Calculations on CO2-III in Cmce, #64 (6 GPa) with rev-vdW-DF2 yield an orientationally averaged effective hole mass (harmonic average) of 2.072 m_e.

With HLE17, we obtain for SiO2 in P212121 an orientationally averaged effective hole mass (harmonic average) of 2.082 m_e.

Calculations on InLa3Ba3O9 in R3, #146 with GGA-PBEsol (remark: doubtful) yield an orientationally averaged effective hole mass (harmonic average) of 2.248 m_e.

With HSE, we obtain for Na2Se in Pn-3m, #224 (remark: doubtful) an orientationally averaged effective hole mass (harmonic average) of 1.311 m_e.

Calculations on BaSi7P10 in P1, #1 with r²SCAN yield an orientationally averaged effective hole mass (harmonic average) of 1.238 m_e.

With revTPSS, we obtain for Ti2SnPb3O9 in Pm, #6 (remark: doubtful) an orientationally averaged effective hole mass (harmonic average) of 0.571 m_e.

Calculations on Kr in P63/mmc (at 0.5 GPa) with r2SCAN+D3(BJ) yield an orientationally averaged effective hole mass (harmonic average) of 1.882 m_e.

With GGA-PBEsol, we obtain for CoHgC4N4Se4 in I-4, #82 (-0.8% biaxial strain parallel to (001)) (remark: doubtful: it relaxed to a cell whose proportions differ from the given one's by over 8%) an orientationally averaged effective hole mass (harmonic average) of 1.925 m_e, a largest single-site spin moment (m_max) of 2.248 μ_B, a strain energy of 0.145 meV per atom and an average in-plane stress (σ_xx + σ_yy)/2 (tensile > 0) of -0.109 GPa.

With GGA-PBEsol, we obtain for Gd2Ba3Se6 in I4/mmm, #139 (lattice fixed to that of Ba3Lu2Se6) an orientationally averaged effective hole mass (harmonic average) of 0.500 m_e and a largest single-site spin moment (m_max) of 6.773 μ_B.

With MVS, we obtain for ReAgO4 in I41cd, #110 (remark: doubtful) an orientationally averaged effective hole mass (harmonic average) of 6.192 m_e.

Calculations on rhombohedral S in R-3 (at 0.5 GPa) with r²SCAN yield an orientationally averaged effective hole mass (harmonic average) of 2.666 m_e.

With r²SCAN, we obtain for Na2CdBr4 in Cmmm (-2.25% uniaxial strain along [001], other dimensions held) (remark: doubtful) an orientationally averaged effective hole mass (harmonic average) of 1.666 m_e.

With r²SCAN, we obtain for Ba2GaNbO6 in P4/mmm (-0.8% uniaxial strain along [100]) (remark: doubtful) an orientationally averaged effective hole mass (harmonic average) of 1.503 m_e.

With GGA-PBEsol, we obtain for ordered Zr0.5Ti0.5O2 in I41md, #109 (12 GPa) an orientationally averaged effective hole mass (harmonic average) of 1.877 m_e.

With PBEsol+D3, we obtain for C4H5IN2O in P-1, #2 an orientationally averaged effective hole mass (harmonic average) of 3.175 m_e.

With r²SCAN, we obtain for rhombohedral ScCuO2 (remark: doubtful) an orientationally averaged effective hole mass (harmonic average) of 0.970 m_e.

With LDA, we obtain for MgSn5O6 in P4mm (at 1.5 GPa) an orientationally averaged effective hole mass (harmonic average) of 1.430 m_e.

Calculations on InTlCl6 in C2, #5 (-1.2% biaxial strain parallel to (001)) with HSE06+D3 (remark: doubtful) yield an orientationally averaged effective hole mass (harmonic average) of 2.219 m_e.

With LAK, we obtain for Zn3Mg4O7 in R-3m, #166 an orientationally averaged effective hole mass (harmonic average) of 1.291 m_e.

Calculations on HfSn4Se10 in P-3m1 (-1% biaxial strain in the (0001) plane) with LDA yield an orientationally averaged effective hole mass (harmonic average) of 0.262 m_e.

Calculations on ordered Ga0.8Al0.2Sb in Cm, #8 with LDA (remark: doubtful: the gap is so narrow that the bands may be inverted) yield an orientationally averaged effective hole mass (harmonic average) of 0.048 m_e.

With rVV10, we obtain for AsCl5 in P21/c, #14 (lattice fixed to that of SbCl5) (remark: doubtful) an orientationally averaged effective hole mass (harmonic average) of 4.918 m_e.

With HISS, we obtain for C6H8N10O10 in P-1, #2 (6 GPa) (remark: doubtful) an orientationally averaged effective hole mass (harmonic average) of 2.016 m_e.

With mBJ, we obtain for Al2BaO4 in P6322, #182 (-1.2% biaxial strain parallel to (0001)) (remark: doubtful) an orientationally averaged effective hole mass (harmonic average) of 2.658 m_e.